Calculations on CaMgTeSO8 [P3m1] with PBEsol+D3 yield a volume per atom of 14 Å^3/atom.
Calculations on an ultrathin sheet of La2GeI2 [R-3m] (thickness 1 layer) with HSE06+D3 yield a computed E_g (direct) of 0.842 eV and a m_h* (harmonic average over directions) of 0.595 m0.
With LDA, we obtain for neutral Bi on the Te site (next to 1 Bi, 1 Ge and 2 Sb) in GeBiSbTe4 [P2] (28 atoms per supercell, pure elements as reference) a formation enthalpy of 0.5 eV.
With r2SCAN, we obtain for a (11-20)-oriented CoTiSi4 surface [R-3m] (5.4 Å thick film) a mean nearest-neighbour distance of 2.287 angstrom, a slab thickness between the outermost nuclei of 3.636 angstrom and a minimum interatomic distance of 2.205 angstrom.
With LDA, we obtain for a neutral interstitial N atom in Nb3Ta2TiC3 [R3] (36-site supercell) a density of states N(E) averaged over approximately E_F ± 0.4 eV of 0.468 states/eV per atom.
Calculations on the (010) surface of Pb6Se5 [C2/m] (12.6 Å film) with HSE06 yield a computed E_g (direct) of 0.679 eV.
With SG4, we obtain for a (110)-oriented AgAuSr surface [Pnma] (6.0 Å thick film) a density of states N(E) averaged over approximately E_F ± 0.2 eV of 0.317 states/eV per atom.
Calculations on Mg incorporated on the Zn sublattice in SnZnCu2Se3Te [Cm] (site fraction 1/4) with PBEsol yield a density of states N(E) averaged over approximately E_F ± 0.4 eV of 0.153 states/eV per atom.
With N12, we obtain for a neutral Fe vacancy in α-FeSO4 [Cmcm] (36-atom cell, from the pure elements) (remark: doubtful: it includes the strain energy of another functional's geometry) a formation enthalpy of 0.9 eV.
Calculations on a (10-10)-oriented Ga3N2P surface [P31m] (15.3 Å thick film) with PBEsol yield a CBM depth below vacuum of 4.6 eV.
With rev-vdW-DF2, we obtain for a neutral Hf-on-Zr antisite in HfZrGe2 [R-3m] (28-atom cell, from the pure elements) (remark: doubtful: it includes the strain energy of another functional's geometry) a formation enthalpy of 0.3 eV.
With OFR2, we obtain for CrTa2S5Se [Cm] a magnetization M of 0.2 μ_B/atom.
Experimentally, SiO2 (phase not stated) has a formation enthalpy of -910.7 kJ/mol (298 K). Calculations on SiO2 [P212121] with r2SCAN yield an enthalpy of formation of -3.0 eV/atom.
With LDA, we obtain for a (010)-oriented InBi2S4I surface [C2/m] (7.9 Å thick film) an IP of 6.1 eV.
With r2SCAN, we obtain for Ta7ZrC4 [P3m1] a transverse wave speed c_T in a polycrystalline solid of 3.208 km/s and a θ_D^el of 439.1 K.
Calculations on a (100)-oriented LaSrSi4 surface [I-4m2] (4.4 Å thick film) with HSE06 (remark: doubtful: it includes the strain energy of another functional's geometry) yield a surface energy of 1.0 J/m2.